Task: estimate the r2SCAN+rVV10 result for Fe replacing Si (site 3 of 3) in moissanite-6H (silicon carbide) (1/24 substitution).
Answer: substitution energy 3.9 eV

Task: estimate the r2SCAN+rVV10+SOC result for the BaCaS₂(112̄0) surface (P6₃/mmc, #194) (thickness t = 6.2 Å).
Answer: ionization potential 3.9 eV

Q: What does HSE06 hybrid DFT give for Pb₃Sn₂S₂Se₃ (R3m, #160)?
A: The formation energy is -0.5 eV/atom.

Task: estimate the HSE06 hybrid DFT result for the cesium bromide(101̄0) surface (P6₃/mmc, #194) (thickness t = 12.9 Å).
Answer: calculated band gap 4.8 eV
Experimentally, bulk CsBr (Pm-3m) has a band gap of 7.3 eV.